Computed values

r²SCAN+rVV10 gives Rb2PtP2 (space group Cmcm) an atomic volume of 26.3 Å³ per atom.